First-principles data

[PBEsol on HSE06 geometries] bixbyite indium oxide, vacancy-Zr pair (V(In)–Zr(In)), charge -1, spin 1/2, on the In site with 6 O at a mean 2.18 Å and the In site with 6 O at a mean 2.19 Å, about C1 symmetry, nucleus: In with 6 O at 2.12 to 2.22 Å, 2.16 Å from the atom with the most spin (remark: this charge is never the stable one): ¹¹⁵In nuclear quadrupole coupling constant = -97.7 MHz, net spin within the atom's Voronoi cell = -0.005 electrons
[PBEsol on HSE06 geometries] InGaZnO4 (IGZO) (P2/m, #10), Tc-for-Ga substitution, Ga and Zn ordered in rows, charge 0, spin 2, about Cs symmetry, nucleus: In with 6 O at 2.15 to 2.29 Å, 3.77 Å from the atom with the most spin: ¹¹⁵In nuclear quadrupole coupling constant = 218 MHz, net spin within the atom's Voronoi cell = 0.005 electrons